| Formula | Space group | Case | Functional | Result |
|---|---|---|---|---|
| LaIrSn3 | - | film, in (100) orientation,, around 10 Å in thickness, indices relative to the ordered structure's axes, outermost Sn exchanged for Ge | DFT-r2SCAN | work function 4.05 eV |
| tetragonal SnSi5C6 | No. 115 | neutral interstitial H (H_i), simulation box of 48 atoms | DFT-r2SCAN | largest shift of a host atom 0.328 Å |
| BaYCo4P4 | P4/mmm | neutral N interstitial, 40-atom cell | SOGGA11 | spin polarisation near the Fermi level 9.01 %; net spin moment of the cell 6.218 μB; largest spin moment on one atom 0.410 μB |
| hexagonal CaBSi | No. 187 | C-for-B substitution (C_B), dopant: C, 12.5% | rev-vdW-DF2 | density of states within about 0.4 eV of the Fermi level 0.332 states/eV per atom |
| Bi3Se3O | P63/m | - | DFT-PBEsol | bulk modulus 47 GPa |
| tetragonal RuIr8 (110) | No. 139 | d_slab = 22.9 Å | DFT-HSE06 | work function 5.66 eV |
| CoCu3 | C2/m | (010) surface, 6.1 Å film | DFT-r2SCAN | net magnetic moment 0.48 μB per atom |
| cubic SrAgBi (110) | No. 216 | d_slab = 12.5 Å | DFT-r2SCAN | surface energy 0.56 J/m² |
| Al3InPSb3 | Pm | - | DFT-r2SCAN | mean distance from Al to its 4 nearest neighbours 2.613 Å; mean distance from In to its 4 nearest neighbours 2.745 Å |
| hexagonal Hf4GaGeC2 | No. 187 | - | DFT-PBEsol | bulk modulus 158 GPa |
| Mo5CrC6 | Imm2 | P substituting for C (next to 1 Cr and 5 Mo), 1 in 12 | DFT-PBEsol | substitution energy 0.53 eV |
| monoclinic Sr10Si10O | No. 12 | - | r2SCAN+D4+SOC | density of states within about 0.4 eV of the Fermi level 0.285 states/eV per atom |